rVV10 gives Rh<sub>6</sub>Cu<sub>3</sub>SnSi<sub>2</sub> [No. 71] (remark: doubtful: it includes the strain energy of another functional's geometry) a ΔE<sub>mix</sub> vs. Fm-3m Rh<sub>2</sub>CuSi and Fm-3m Rh<sub>2</sub>CuSn of 9.119 meV/atom.